Simulation summary

With r2SCAN meta-GGA, we obtain for Ir3RhLa2Si4 (P-4m2) an interband ε2 (0.5 eV) of 24, an interband ε2 (0.75 eV) of 28, an interband ε2 (1 eV) of 26, an interband ε2 (1.25 eV) of 18, an interband ε2 (1.5 eV) of 15 and an interband ε2 (2 eV) of 15.
With r2SCAN meta-GGA, we obtain for Sn4AuPd (P4/mmm) an interband ε2 (0.5 eV) of 47, an interband ε2 (0.75 eV) of 43, an interband ε2 (1 eV) of 28, an interband ε2 (1.25 eV) of 31, an interband ε2 (1.5 eV) of 43 and an interband ε2 (2 eV) of 17.
With r2SCAN meta-GGA, we obtain for CeCuSi (P63/mmc) an interband ε2 (0.5 eV) of 15, an interband ε2 (0.75 eV) of 23, an interband ε2 (1 eV) of 32, an interband ε2 (1.25 eV) of 31, an interband ε2 (1.5 eV) of 22 and an interband ε2 (2 eV) of 16.
With r2SCAN meta-GGA, we obtain for GaAu6Zr (C2/m) an interband ε2 (3 eV) of 17 and an interband ε2 (5 eV) of 7.9.
With r2SCAN meta-GGA, we obtain for GaNi8La3 (R3m) an interband ε2 (0.5 eV) of 59, an interband ε2 (0.75 eV) of 38, an interband ε2 (1 eV) of 43, an interband ε2 (1.25 eV) of 39, an interband ε2 (1.5 eV) of 29 and an interband ε2 (2 eV) of 26.
With r2SCAN meta-GGA, we obtain for GaCuTi (P-6m2) an interband ε2 (3 eV) of 10 and an interband ε2 (5 eV) of 20.
With r2SCAN meta-GGA, we obtain for Sc2Zr3 (R-3m) an interband ε2 (0.5 eV) of 89, an interband ε2 (0.75 eV) of 58, an interband ε2 (1 eV) of 37, an interband ε2 (1.25 eV) of 30, an interband ε2 (1.5 eV) of 21 and an interband ε2 (2 eV) of 16.
Calculations on Y17Al12 (I-43m) with r2SCAN meta-GGA yield an interband ε2 (3 eV) of 13 and an interband ε2 (5 eV) of 6.1.